formula	system	theory	remark	result
Ge(111), with one Br on each top Ge atom	etch step (*Ge)3GeBr + Cl2(g) → (*Ge)2GeBrCl + *GeCl (Cl2 breaking the Ge-Ge back bond), 1.25 nm² cell	HSE06-D3(BJ)//r2SCAN+rVV10	not checked against measurements; an adsorbed atom ends beneath the surface	ΔE (separated reactants → product, best site) 0.80 eV
reaction Mo(acac)* + H* → Mo* + Hacac* on Mo(111)	Hacac: acetylacetone (enol), acac: acetylacetonate	RPBE//rev-vdW-DF2	this method puts whole depositions too far uphill	ΔrE for separately adsorbed species 0.95 eV
Ta3N5 with an amorphous structure	reaction Ta-N + H2S → Ta-SH + H-N of one molecule with one Ta-N bond, at one 1.94 Å bond picked for a low product, with the attacked Ta bonded to 5 N, and the leaving N to 3 Ta at angles of 100° and 102° to the bond	r2SCAN on r2SCAN+rVV10 geometries	the same calculation in r2SCAN+rVV10 missed its lab check on reaction energies; a learned potential made the glass; other bonds change too; the search is unsure in glasses with a metal; the molecule falls apart with no barrier; the attacked bond doesn't fully break	ΔEr with respect to the isolated gas molecule and the empty glass host (exothermic if < 0) 0.13 eV
surface reaction Mo(CO)5(ads) → Mo(CO)4(ads) + CO(ads) on Mo/N-terminated β-Mo2N(001)	-	r2SCAN+rVV10//rev-vdW-DF2	this method puts whole depositions too far uphill; a bond is so stretched that an adsorbate may be little more than its pieces; a ligand is bound by another atom than usual	ΔrE for separately adsorbed species -0.13 eV
reaction Ir(cyclo[CH2CH2CHCHCH2CHCHCH])(EtCp)* → Ir(EtCp)* + cyclo[CH2CH2CHCHCH2CHCHCH]* on Ir(100)	-	rev-vdW-DF2	this method puts whole depositions too far uphill; an adsorbate's ring lies on the surface, and has nearly left its metal	ΔrE for separately adsorbed species -1.04 eV
hydroxylated monoclinic HfO2 (-111) with terminal and bridging OH densities of 2.3 and 2.3 nm⁻² respectively	reaction O-H* + SiI4 → O-SiI3* + HI (first ligand exchange), 1.31 nm² cell	RPBE//r2SCAN+rVV10	not checked against measurements; the reference surface relaxed to a lower form; the surface rearranged as it relaxed	net energy change from isolated reactants to isolated products -0.17 eV; energy of reaction with all products still adsorbed, relative to the isolated reactants 0.01 eV; ΔE for desorption of the volatile product -0.17 eV
CH3NH* → CH3* + NH* on Al/Ru-terminated RuAl(110)	-	rev-vdW-DF2	not checked against measurements	ΔrE for separately adsorbed species -0.57 eV
surface reaction CHCNH2* → CHCNH* + H* over θ-CuAl2(101) (Al/Cu termination)	-	RPBE//rev-vdW-DF2	not checked against measurements	ΔrE for separately adsorbed species 0.51 eV
dissociation of Al(CH3CH(CH2)CH3)3Cl* into Al(CH3CH(CH2)CH3)2Cl* and CH3CH(CH2)CH3* on Al-terminated NiAl(100)	-	r2SCAN+rVV10//rev-vdW-DF2	this method puts whole depositions too far uphill	ΔrE for separately adsorbed species -1.06 eV
the reaction Rh(cyclo[CCH2CH2CHCHCH2CH2CH])(EtCp)* → Rh(EtCp)* + cyclo[CCH2CH2CHCHCH2CH2CH]* on Rh(100)	-	rev-vdW-DF2	this method puts whole depositions too far uphill; an adsorbate's ring lies on the surface, and has nearly left its metal	ΔrE for separately adsorbed species -0.13 eV
bare TiN(100)	reaction Ti(OiPr)4 → Ti(OiPr)3* + OiPr* (dissociative adsorption), 1.16 nm² cell	rev-vdW-DF2//r2SCAN+rVV10	not checked against measurements; a structure isn't fully relaxed	product energy referenced to the separated reactants -2.64 eV
SiCl2OH* → SiCl2* + OH* on Si-terminated Mo5Si3(110)	-	RPBE//rev-vdW-DF2	not checked against measurements	ΔrE for separately adsorbed species 0.00 eV
SiOCN glass (H atomic fraction 11%, model stoichiometry Si40O40N18C10H14)	reaction Si-N + CH3OH → Si-OCH3 + H-N of one molecule with one Si-N bond, at one 1.74 Å bond picked as typical, with the attacked Si bonded to 2 O and 2 N, and the leaving N to 3 Si at angles of 107° and 124° to the bond	r2SCAN on r2SCAN+rVV10 geometries	the same calculation in r2SCAN+rVV10 missed its lab check on reaction energies; the glass is a bond-switching model	ΔEr with respect to the isolated gas molecule and the empty glass host (exothermic if < 0) 1.40 eV
Si40O70 model of amorphous SiOₓ with x = 1.75	reaction Si-Si + HCl → Si-Cl + H-Si of one molecule with one Si-Si bond, at one 2.34 Å bond picked as typical, with the attacked Si bonded to 3 O and 1 Si, and the leaving Si to 3 O and 1 Si at angles of 102°, 115° and 120° to the bond	PBE0-D3(BJ) on r2SCAN+rVV10 geometries	the same calculation in r2SCAN+rVV10 missed its lab check on reaction energies; the glass is a bond-switching model	ΔEr with respect to the isolated gas molecule and the empty glass host (exothermic if < 0) 0.11 eV
dissociation of adsorbed Al(CH3)3 into adsorbed Al(CH3)2 and CH3 on Al-terminated Al3Ta(110) with 5.7 preadsorbed I atoms per nm²	1.4 nm² cell	r2SCAN+rVV10//rev-vdW-DF2	this method puts whole depositions too far uphill; the layer rearranges into a higher form than its reference, and a lower one may exist; it may split as it lands; an adsorbed state may be short-lived	ΔrE for separately adsorbed species -0.03 eV
clean rutile TiO2(110)	reaction AlMe3 → AlMe2* + Me* (dissociative adsorption), 1.15 nm² cell	r2SCAN+rVV10	not checked against measurements; other bonds change too; sensitive to the slab's thickness	product energy referenced to the separated reactants -1.84 eV